amorphous InGaO_x (In/Ga = 2/1), In atom (bonded to 6 O at 2.07 to 2.32 Å), undefected host, quenched structure no. 7 by HSE06 on r2SCAN geometries (remark: such values missed their lab check, which had only other elements; a learned potential made the glass) => quadrupole coupling C_Q of ¹¹⁵In 234 MHz
amorphous InZnO_x (In/Zn = 2/1), In atom (bonded to 6 O at 2.11 to 2.55 Å), undefected host, quenched structure no. 3 by HSE06 on r2SCAN geometries (remark: such values missed their lab check, which had only other elements; a learned potential made the glass) => quadrupole coupling C_Q of ¹¹⁵In -225 MHz
amorphous InZnO_x (In/Zn = 5/1), In atom (bonded to 6 O; 2.97 Å from the defect) at interstitial H (charge -1; as a hydroxyl; nearest metals Zn at 2.4 Å, In at 2.6 Å, In at 2.9 Å, In at 3.0 Å and In at 3.0 Å) by LAK on r2SCAN geometries (remark: such values missed their lab check, which had only other elements; a learned potential made the glass; the structure isn't a minimum in HSE06; it may ionize in a larger cell; metals trap two of the electrons, and in HSE06 such forms are almost never as stable as charge +1; includes a lasting rearrangement of the glass) => quadrupole coupling C_Q of ¹¹⁵In 200 MHz